Task: estimate the r2SCAN result for a neutral Mo-on-Nb antisite (next to 6 Nb and 2 W) in TaNb3W3Mo [R3m] (32-atom cell).
Answer: density of states within about 0.4 eV of the Fermi level 0.667 states/eV per atom

Q: What does HSE06 give for a neutral Bi vacancy in SrBiAs [Cmcm] (30-atom cell) (remark: doubtful: the cells may differ in a second way, such as a distortion that only some of them made, so their differences needn't come from the stated change)?
A: The density of states within about 0.4 eV of the Fermi level is 0.319 states/eV per atom.

Task: estimate the optB88-vdW result for a neutral Sn-on-Ta antisite defect in TaSnS₂Se₂ [P3̄m1] (24 atoms/cell).
Answer: density of states within about 0.4 eV of the Fermi level 0.261 states/eV per atom

Task: estimate the AM05 result for Cu₄In₃Sn [Pmm2].
Answer: density of states within about 0.4 eV of the Fermi level 0.315 states/eV per atom

Q: What does r2SCAN give for neutral C in an interstitial position in RhPdIn₂ [P4/mmm] (32 atoms/cell)?
A: The density of states within about 0.4 eV of the Fermi level is 0.379 states/eV per atom.

Task: estimate the PBEsol result for CoPtGe₄ [R3̄m].
Answer: density of states within about 0.4 eV of the Fermi level 0.329 states/eV per atom

Task: estimate the r2SCAN result for Mn₃Fe₃Co₅Si₅ [R3m].
Answer: density of states within about 0.4 eV of the Fermi level 0.494 states/eV per atom, spin polarisation near the Fermi level 72.63 % and largest spin moment on one atom 3.044 μB

Task: estimate the r2SCAN result for a neutral Ni monovacancy in CaIrNi [C2/m] (36 atoms/cell).
Answer: density of states within about 0.4 eV of the Fermi level 0.673 states/eV per atom

Task: estimate the r2SCAN+D3(BJ) result for HfTiSSe₃ [P3m1].
Answer: density of states within about 0.4 eV of the Fermi level 0.248 states/eV per atom

Task: estimate the HSE06 result for a neutral Pd monovacancy (next to 4 Al and 8 Pd) in Pd₅Au₂Al [I4/mmm] (32 atoms/cell).
Answer: density of states within about 0.4 eV of the Fermi level 0.387 states/eV per atom

Q: What does r2SCAN+SOC give for a neutral Hf interstitial in Hf3Si2 [P4/mbm] (30-atom cell)?
A: The density of states within about 0.4 eV of the Fermi level is 0.466 states/eV per atom.

Q: What does PBEsol give for Hf₅RhSb₂ [I4/mcm]?
A: The density of states within about 0.4 eV of the Fermi level is 0.976 states/eV per atom.

Task: estimate the PBEsol result for a neutral Sc monovacancy (site 2 of 3) in Sc₅BiSe₄ [Immm] (30 atoms/cell).
Answer: density of states within about 0.4 eV of the Fermi level 0.505 states/eV per atom

Q: What does optB88-vdW give for a neutral Pd-on-Sn antisite defect (site 2 of 2) in TiPd₁₂Sn₃ [P4/mmm] (32 atoms/cell)?
A: The density of states within about 0.4 eV of the Fermi level is 0.583 states/eV per atom.

Q: What does PBEsol give for a neutral Mo-on-Nb antisite defect in NbMo₄Pt₂Cu [P4̄m2] (32 atoms/cell)?
A: The density of states within about 0.4 eV of the Fermi level is 0.742 states/eV per atom.

Task: estimate the LDA result for NaCu3V4O12 [Im-3].
Answer: density of states within about 0.4 eV of the Fermi level 0.353 states/eV per atom

Q: What does HSE06 give for a neutral Sn-on-Ru antisite defect in Ru₃Sn₂S₂ [R3̄m] (28 atoms/cell)?
A: The density of states within about 0.4 eV of the Fermi level is 0.372 states/eV per atom.

Q: What does PBEsol give for Al substituting for Sn in NbMoSn4 [I4/mcm] (6.25% Al)?
A: The density of states within about 0.4 eV of the Fermi level is 0.601 states/eV per atom.

Q: What does BEEF-vdW give for Hf₅Se₄ [I4/m]?
A: The density of states within about 0.4 eV of the Fermi level is 0.508 states/eV per atom.

Q: What does r2SCAN give for Heusler TiCu₂Al?
A: The density of states within about 0.4 eV of the Fermi level is 0.402 states/eV per atom.

Task: estimate the HSE06 result for Ti7Cr6 [R-3m].
Answer: density of states within about 0.4 eV of the Fermi level 0.891 states/eV per atom

Task: estimate the HSE06+D3(BJ) result for a neutral W-on-Se antisite defect (site 1 of 4) in TaW₃Se₈ [Imm2] (24 atoms/cell).
Answer: density of states within about 0.4 eV of the Fermi level 0.042 states/eV per atom

Task: estimate the BLYP result for Cd substituting for Al in Pt5AlSi [P4/mmm] (1 in 4).
Answer: density of states within about 0.4 eV of the Fermi level 0.481 states/eV per atom

Q: What does r2SCAN+SOC give for substitutional La on the Y site in MgYCu₂ [Fm3̄m] (1 out of 8)?
A: The density of states within about 0.4 eV of the Fermi level is 0.624 states/eV per atom.